DFT results

formula	space group	case	method	remark	result
La7Pt3	P6_3mc	(10-11) slab, terminated by 3 La, with La beneath	r²SCAN	-	work function 2.59 eV
GaP1−xNx (x = 0.067)	P6_3mc	random substitutional alloy	HSE	-	calculated band gap 1.80 eV
C10H12Br10S8	P-1	(001) slab, H-terminated, with H and C beneath	r2SCAN+rVV10	-	surface energy 0.11 J/m²
AgNiSbS3	P212121	F on S's site, site 4a at 0.16 0.12 0.91	HSE	-	transition level above valence band (+1/0) 0.72 eV; transition level below conduction band (+1/0) 1.00 eV; transition level above valence band (0/-1) 1.52 eV; transition level below conduction band (0/-1) 0.20 eV
Ti3Pt4Bi2Sb2	I-42m	(110) slab, TiPt2Sb2-terminated, with Pt beneath, from the bulk band edges	r²SCAN	-	ionization potential 4.65 eV
ZnCN2	I-42d	indium atom occupying a zinc lattice site, Δμ from equilibrium with the host's decomposition products	r2SCAN with HSE06 band edges	-	formation energy with Fermi level at valence band top (charge +1) -1.12 eV; formation energy with Fermi level at valence band top (charge 0) 1.95 eV; formation energy with Fermi level at valence band top (charge -1) 4.78 eV
Ag2O3	Fdd2	chlorine atom occupying an oxygen lattice site, Wyckoff site 8a, x = 0, y = 0, z = 0.09	r2SCAN with HSE06 band edges	further charges may be stable	transition level above valence band (+1/0) 1.68 eV; transition level below conduction band (+1/0) 0.07 eV
diamond cubic Si	Fd-3m	Al on Si's site next to Au on Si's site	HSE	-	net spin moment (charge +1) 1 μB; net spin moment (charge -1) 1 μB; net spin moment (charge -2) 0 μB